DFT results

r2SCAN+rVV10 predicts that a C adatom on Ag(111) (remark: this method missed its lab check on barriers) has a lowest hopping diffusion barrier of 0.164 eV.

r²SCAN gives an O atom (bonded to 2 In, 1 Ga and 1 Zn; 2.36 Å from the defect) at interstitial H (charge -1; as a hydroxyl; nearest metals Zn at 2.5 Å, In at 2.6 Å, Ga at 2.6 Å, Zn at 2.6 Å and Zn at 2.7 Å) in amorphous mixed oxide of indium, gallium and zinc in the atomic proportions 2:1:2 (remark: not checked against measurements; a learned potential made the glass; it may ionize in a larger cell; metals trap two of the electrons, and in HSE06 such forms are almost never as stable as charge +1; without the cell's charged background, about 0.2 eV higher per unit of positive charge; with the core hole its sign may differ) an O 1s BE shift (initial state only) vs. mean O BE of the defect-free film of 0.20 eV and a ΔEB(O 1s, initial state) with respect to the same site in the defect-free cell of -0.39 eV.

CCSD(T)//ωB97X-D3(BJ) predicts that the gas-phase dissociative electron attachment e⁻ + tBu → CMe2 + CH3⁻ (parent molecule: tert-butyl radical) (remark: not checked against measurements; a ground state's spin is unsure) has a thermochemical onset at 0 K of 3.94 eV.

r2SCAN+rVV10 predicts that a single Ru adatom on Cu(111) with 0.25 ML Pb substituted into the top layer (remark: the adatom is metastable, as it's lower once it enters or rearranges the surface; functionals disagree on its spin; the added element's arrangement is assumed) has a distance to the closest Cu atom at the energetically most favorable site of 2.47 Å, an adatom z coordinate at its ground-state site, with the clean surface's topmost atom at z = 0 of 0.87 Å, a Bader charge at the lowest-energy site of -0.15 e and an absolute Hirshfeld spin moment of the adatom at its most stable site of 1.71 μB.

r²SCAN predicts that Hf0.5Zr0.5O2:La (Pca2₁, 6.25% cation-site substitution, 1.56% of O sites vacant for charge balance) (-1% biaxially strained (001) film, disorder represented by a single Hf15Zr15La2O63 SQS, concerted polarization flip via Pbcm as the oxygens pass between cations from one side of their plane to the other) (remark: the same calculation in r2SCAN+rVV10 missed its lab check; real films switch at far lower fields) has an intrinsic coercive field from the maximum slope of the switching path, forward of 17.3 MV/cm and an intrinsic coercive field from the maximum slope of the switching path, backward of 16.6 MV/cm.

r2SCAN+rVV10 predicts that O-deficient, Y-doped monoclinic HfO2 (P21/c), 6.25% of cation sites holding Y and 1.56% of O sites empty for charge neutrality (εxx = εyy = -2% referred to the polar phase's (001) plane, this phase's own lowest-energy orientation, one SQS realization, Hf30Y2O63) has a Born effective charge Z* of Y (average) of 3.95 e, a Born effective charge Z* of Hf (average) of 5.11 e and a Born effective charge Z* of O (average) of -2.56 e.

LAK on r2SCAN geometries predicts that an O atom (bonded to 4 In; 3.52 Å from the defect) at an O vacancy holding two H (charge +2; as one H on metal and a hydroxyl; the missing O was bonded to 4 In; nearest metals In at 2.1 Å, In at 2.2 Å, In at 2.3 Å, In at 2.3 Å and In at 3.4 Å) in amorphous mixed oxide of indium, gallium and zinc in the atomic proportions 10:1:1 (remark: such values missed their lab check; a learned potential made the glass) has a ¹⁷O quadrupole coupling C_Q (eQV_zz/h) of 1.98 MHz.

PBE0-D3(BJ) gives the gas-phase reaction MnBr → Mn + Br a Mn-Br bond length to the leaving ligand in the reactant of 2.381 Å, a total Mayer-Wiberg bond order to the leaving ligand of 0.56, a k_rel (relaxed force constant) of the bond undergoing dissociation of 154 N/m, a Bader charge of the leaving ligand in the reactant of -0.68 e and a De (frozen fragment geometries) of 325 kJ mol⁻¹.

r²SCAN gives substitutional Ru on the Hf site in HfN (Fm-3m) (remark: not checked against measurements) a dissolution energy of Ru with elemental bulk Ru and Hf as reference states of 4.04 eV.

LDA + Kubo-Greenwood on PBEsol geometries predicts that randomly placed P atoms on Mo sites in Mo (Im-3m) (12.0 per 100 lattice sites, atoms at rest, averaged over directions) (remark: not checked against measurements) has a ρ0 of 82.3 micro-ohm cm and a concentration-normalised residual resistivity of the defects of 6.9 μΩ cm per % of sites.

LAK on r2SCAN geometries predicts that an O atom (bonded to 1 In and 2 Zn; 3.23 Å from the defect) at interstitial H (charge +1; as a hydroxyl; nearest metals In at 2.4 Å, In at 2.6 Å, Zn at 2.8 Å, Zn at 2.8 Å and Ga at 2.8 Å) in amorphous InGaZnO4 (cooled at 270 K/ps) (remark: such values missed their lab check; a learned potential made the glass) has a ¹⁷O quadrupole coupling C_Q (eQV_zz/h) of 4.91 MHz.

r²SCAN gives H at a vacancy trap on the Ti sublattice of AlTi2C (P63/mmc) (H with 3 Ti neighbors, one Al vacates its site to form the antisite Al_Ti, incl. vacancy formation, μ_H from H2(g), μ_Ti from pure Ti) (remark: not checked against measurements) an E_sol (no ZPE) of 3.42 eV and an E_sol (with ZPE) of 3.49 eV.

RPBE//rev-vdW-DF2 predicts that CHNH2* → CNH2* + H* on Ru(0001) has a transition-state energy relative to the adsorbed reactant of 0.17 eV.

LDA predicts that tetragonal (P42/nmc) Hf0.5Zr0.5O2 with Y on 12.5% of the cation sites and compensating vacancies on 3.12% of the O sites (stress-free, one quasi-random Hf14Zr14Y4O62 cell) has a shortest axis of the pseudocubic unit cell of 5.056 Å, an intermediate pseudocubic lattice parameter of 5.060 Å and a longest pseudocubic lattice constant of 5.083 Å.

r2SCAN+rVV10 gives one Mo atom on free-standing monolayer 1T-PtSe2 with two Se vacancies, one in each face and as close as they can be (where it lands) a net Bader charge of Mo of 0.98 e, a Hirshfeld moment on Mo of 2.13 μB, a net spin magnetization of 2 μB and a minimum Mo–Pt separation of 2.46 Å.

transition-state theory on optB88-vdW//r2SCAN+rVV10 predicts that the reaction O-H* + HfCp(NMe2)3 → O-Hf(NMe2)3* + CpH (HfCp(NMe2)3 = (cyclopentadienyl)tris(dimethylamido)hafnium) on non-crystalline HfO2 with 6.7 surface OH groups per square nanometer (1.19 nm² supercell, gas pressure 10 Pa) (remark: r2SCAN+rVV10 missed its lab check on sticking probabilities; a higher saddle may lie on the way; crowded by its periodic images; includes a rearrangement of the surface; one patch of a glass that a learned potential made; other bonds change too; with estimated vibrations) has a lg(k/s⁻¹) for the reaction starting from the adsorbed state, 250 °C of 3.5.